Computed values

ordered KBa₃CrZr₀.₅Ti₀.₅Ru₂O₁₂ (C2/m) | DFT-r2SCAN | gain of the lowest order found, collinear or not, over the try's own: 6.2 meV per magnetic atom | gain of a non-collinear order with the crystal held: 8.6 meV per magnetic atom | angle between the nearest spins that lie on no one line: 160 ° | gain of a non-collinear order over the lowest collinear one: 6.2 meV per magnetic atom | gain of a non-coplanar order over the lowest flat or collinear one: 0.0 meV per magnetic atom | lead of the lowest order, collinear or not, over parallel spins: 223 meV per magnetic atom
SrMn3O4 (P-43m) | r2SCAN+U | gain of the lowest order found, collinear or not, over the try's own: 11.8 meV per magnetic atom | gain of a non-collinear order with the crystal held: 13.1 meV per magnetic atom | angle between the nearest spins that lie on no one line: 120 ° | gain of a non-collinear order over the lowest collinear one: 11.0 meV per magnetic atom | gain of a non-coplanar order over the lowest flat or collinear one: 0.0 meV per magnetic atom | lead of the lowest order, collinear or not, over parallel spins: 118 meV per magnetic atom